Calculated properties

When Ni$_{Be}$ (4-fold site) in calcium beryllium germanide (CaBe$_{2}$Ge$_{2}$) (Cmme) (substituted fraction x = 1/12) is calculated with SevenNet-0 (machine-learned potential), the substitution energy is -0.98 eV.

We ran LDA on vanadium on the tin site (site 4 of 4) in ordered SnS$_{1.5}$Se$_{0.5}$ (P3m1) (substituted fraction x = 1/12) (remark: doubtful: it includes the strain energy of another functional's geometry) and found that its substitution energy is -1.04 eV.

When B$_{Si}$ in rutile-type silica (substituted fraction x = 1/8) is calculated with PBEsol+D3 (remark: doubtful: it includes the strain energy of another functional's geometry), the substitution energy is 4.95 eV.

We ran r²SCAN on N substituting for O (6-fold site) in Sr2HfZrO6 (I4/m) (1 in 24) (remark: doubtful: it includes the strain energy of another functional's geometry) and found that its substitution energy is 5.88 eV.

We ran GGA-PBE on Sb substituting for Te (site 1 of 3) in Sn4Ge2Se3Te3 (Pm) (1 in 6) (remark: doubtful: it includes the strain energy of another functional's geometry) and found that its substitution energy is 0.72 eV.

We ran MACE-MPA-0 (machine-learned potential) on Ti$_{Nb}$ (site 1 of 2) in tantalum niobium vanadium carbide (Ta$_{3}$Nb$_{2}$VC$_{3}$) (P3m1) (substituted fraction x = 1/8) and found that its substitution energy is -0.32 eV.

When Sn$_{Si}$ in magnesium metasilicate (R32) (substituted fraction x = 1/8) is calculated with GGA-PBEsol (remark: doubtful: it includes the strain energy of another functional's geometry), the substitution energy is 3.25 eV.

We ran r²SCAN on Pb$_{Sn}$ in strontium tin sulfide (Sr$_{2}$SnS$_{4}$) (Ama2) (substituted fraction x = 1/4) and found that its substitution energy is 1.24 eV.

When Sr$_{Y}$ in CaCu5-type Ni$_{5}$Y (substituted fraction x = 1/6) is calculated with PET-OMat-S (machine-learned potential), the substitution energy is 1.92 eV.

When Se$_{As}$ in CuAu-I Ga$_{0.5}$Al$_{0.5}$As (substituted fraction x = 1/16) is calculated with GGA-PBEsol, the substitution energy is 0.40 eV.

We ran MACE-MPA-0 (machine-learned potential) on In$_{Sn}$ (site 2 of 5) in NaSn$_{2}$ intermetallic (C2/m) (substituted fraction x = 1/16) and found that its substitution energy is 0.14 eV.

We ran LDA on C$_{N}$ (next to 2 Al and 2 Ga) in gallium aluminum nitride (GaAl$_{2}$N$_{3}$) (Cmc2$_{1}$) (substituted fraction x = 1/18) (remark: doubtful: it includes the strain energy of another functional's geometry) and found that its substitution energy is 5.11 eV.